{"compound": "B4 Sb1 Ta4", "space_group": "No. 71", "system": "(001) face", "method": "r²SCAN", "γ_surf [J/m²]": 0.03}